Simulation summary

Compound & Case & Method & Remark & Result \\
\hline
Si(nPr)(OMe)3 adsorbed on bare β-Mo2N(001) & molecular adsorbate, areal density 0.69 nm⁻² & vdW-DF2 & the same calculation in r2SCAN+rVV10 missed its lab check; the surface is metastable, as it has a lower form & adsorption energy (negative if bound) -1.39 eV \\
CO adsorbed on amorphous HfO2 with 6.7 F per nm² & coverage 0.84 per nm², intact & r2SCAN+rVV10 & not checked against measurements; one small patch, and a learned potential made the glass; the surface is metastable, as it has a lower form & adsorption energy (negative if bound) -0.63 eV \\
O2/a-Si3N4 (4.3 NH2 nm⁻², 4.3 NH nm⁻²) & molecular adsorbate, areal density 0.86 nm⁻² & rev-vdW-DF2//r2SCAN+rVV10 & not checked against measurements; one small patch, and a learned potential made the glass; the surface is metastable, as it has a lower form; at best metastable, as a reacted form is lower in r2SCAN+rVV10 & adsorption energy (negative if bound) -0.16 eV \\
CH4 adsorbed on OH-terminated amorphous Al2O3 (7.2 OH nm⁻²) & molecular adsorbate, areal density 0.90 nm⁻² & HSE06-D3//r2SCAN+rVV10 & not checked against measurements; one small patch, and a learned potential made the glass; the surface is metastable, as it has a lower form & adsorption energy (negative if bound) -0.24 eV \\
phenol adsorbed on bare cubic TaN(100), distorted & molecular adsorbate, areal density 0.65 nm⁻² & rev-vdW-DF2 & the same calculation in r2SCAN+rVV10 missed its lab check; the thin slab distorts; the surface is metastable, as it has a lower form & adsorption energy (negative if bound) -1.93 eV \\
Ru(EtCp)2 adsorbed on bare NiSi(010), in the setting Pnma, whose b is the shortest axis & coverage 0.44 per nm², intact & r2SCAN+rVV10 & not checked against measurements; the thin slab distorts; the surface is metastable, as it has a lower form & adsorption energy (negative if bound) -1.21 eV \\
MeSH adsorbed on amorphous SiO2 with 4.1 F per nm² & molecular adsorbate, areal density 0.69 nm⁻² & RPBE-D3//r2SCAN+rVV10 & not checked against measurements; one small patch, and a learned potential made the glass; the surface is metastable, as it has a lower form & adsorption energy (negative if bound) -0.36 eV \\
atomic H adsorbed on hydroxylated wurtzite ZnO(10-10), with 3.0 terminal OH, 3.0 bridging OH and 3.0 H2O per nm² & coverage of 0.75 nm⁻² & RPBE-D3//r2SCAN+rVV10 & not checked against measurements; a self-trapped state could be lower; the gap nearly closes, so it's sensitive to the cell and method & adsorption energy (negative if bound) -2.19 eV; adsorption energy (against half a free H2 molecule) 0.10 eV \\
tBuOH adsorbed on bare Ge(100), with buckled dimers (p(2×2)) & molecular adsorbate, areal density 0.78 nm⁻² & RPBE-D3//r2SCAN+rVV10 & the same calculation in r2SCAN+rVV10 missed its lab check & adsorption energy (negative if bound) -0.61 eV \\
SiHCl3 adsorbed on Ru(0001) precovered with 1 ML H in fcc hollows & molecular adsorbate, areal density 0.99 nm⁻² & rev-vdW-DF2 & not checked against measurements & adsorption energy (negative if bound) -0.35 eV \\
NO adsorbate on a hydroxylated monoclinic ZrO2(-111) surface with a bridging OH coverage of 4.5 per nm² & molecular adsorbate, areal density 0.75 nm⁻² & RPBE-D3//r2SCAN+rVV10 & not checked against measurements & adsorption energy (negative if bound) -0.33 eV \\
HI on the bare cobalt (0001) surface & molecular adsorbate, areal density 1.19 nm⁻² & RPBE & the same calculation in r2SCAN+rVV10 missed its lab check; at best metastable, as a reacted form is lower in r2SCAN+rVV10 & adsorption energy (negative if bound) 0.01 eV \\